* L12 ZrIr3 (Pm-3m, No. 221): r2SCAN meta-GGA shear modulus μ 166 GPa, Young's modulus 417 GPa
* RbCuSiS3 (C2/c, No. 15): r²SCAN+rVV10 shear modulus μ 18 GPa, Young's modulus 47 GPa
* BaCe2ZrN4 (Cmmm): r2SCAN meta-GGA shear modulus μ 81 GPa, Young's modulus 203 GPa
* MgHf2TiN4 (P4/mmm, No. 123): r2SCAN meta-GGA shear modulus μ 195 GPa, Young's modulus 467 GPa
* Ba2TaAs3 (Cmcm, No. 63): r²SCAN+rVV10 shear modulus μ 26 GPa, Young's modulus 67 GPa
* Ca6Cd2As2S5 (R-3m, No. 166): r²SCAN+rVV10 shear modulus μ 39 GPa, Young's modulus 97 GPa
* Hg2BeBr2Cl2 (C2, No. 5): r²SCAN+rVV10 shear modulus μ 6 GPa, Young's modulus 16 GPa
* MgMn6Si6 (P6/mmm): r2SCAN meta-GGA shear modulus μ 102 GPa, Young's modulus 249 GPa
* Li6MgCd3Sb2O12 (P2, No. 3): r2SCAN meta-GGA shear modulus μ 56 GPa, Young's modulus 143 GPa
* Ta3Au4 (P4/nmm, No. 129): r2SCAN meta-GGA shear modulus μ 59 GPa, Young's modulus 161 GPa
* ZrAs2 (I4/mcm): r2SCAN meta-GGA shear modulus μ 73 GPa, Young's modulus 181 GPa
* HfPd4PtAu4 (Cmmm, No. 65): r2SCAN meta-GGA shear modulus μ 53 GPa, Young's modulus 145 GPa
* LaRu2SnN (Cmcm, No. 63): r2SCAN meta-GGA shear modulus μ 50 GPa, Young's modulus 134 GPa
* KBaZrTaO6 (F-43m, No. 216): r2SCAN meta-GGA shear modulus μ 111 GPa, Young's modulus 277 GPa
* Te2SO7 (Pmn21): r²SCAN+D4 shear modulus μ 22 GPa, Young's modulus 54 GPa
* Na2Pb(OH)6 (R-3): r²SCAN+rVV10 shear modulus μ 23 GPa, Young's modulus 57 GPa
* Na2Tl5Ag3Mg2Hg2S14 (P2_1, No. 4): r2SCAN meta-GGA shear modulus μ 12 GPa, Young's modulus 34 GPa
* Ca5Ag4Mg5F24 (P2_1/c, No. 14): r²SCAN+rVV10 shear modulus μ 40 GPa, Young's modulus 102 GPa
* Pt2ZnAl2Si (I-42d, No. 122): DFT (PBEsol) shear modulus μ 27 GPa, Young's modulus 77 GPa
* Sm2DyAu3Sb4 (I-42d): r2SCAN meta-GGA shear modulus μ 43 GPa, Young's modulus 111 GPa
* CaLu2ZrSeS5 (Cm): r²SCAN+rVV10 shear modulus μ 32 GPa, Young's modulus 78 GPa
* Sc3Co7Ni5 (Fm-3m, No. 225): r2SCAN meta-GGA shear modulus μ 66 GPa, Young's modulus 173 GPa
* CaPdF4 (I4/mcm, No. 140): r2SCAN meta-GGA shear modulus μ 35 GPa, Young's modulus 92 GPa
* SrTi2N3 (Immm, No. 71): DFT (PBEsol) shear modulus μ 107 GPa, Young's modulus 267 GPa